Task: estimate the DFT-r2SCAN result for Ba2Ru3O8 [C2/m].
Answer: density ρ 6.03 g/cm^3, decomposition energy (negative if stable) 67 meV/atom and cohesive energy Ec 5.30 eV/atom

Task: estimate the DFT-r2SCAN result for orthorhombic Ge1 Ir1 Na1 [Pnma, No. 62].
Answer: density ρ 9.16 g/cm^3, decomposition energy (negative if stable) 101 meV/atom, cohesive energy Ec 4.35 eV/atom and electronic density of states at the Fermi level N(EF) 0.28 per eV per atom

Task: estimate the DFT-r2SCAN result for magnetoplumbite-type calcium hexaaluminate.
Answer: density ρ 3.79 g/cm^3, decomposition energy (negative if stable) 3 meV/atom and cohesive energy Ec 6.41 eV/atom
Measurements on it find a density of 3.78 g/cm³ (theoretical density).

Q: What does r2SCANh give for triclinic Ag16 O32 Si7 Sn1 Zn8 [P1, No. 1]?
A: The density ρ is 6.06 g/cm^3 and the decomposition energy (negative if stable) is 27 meV/atom.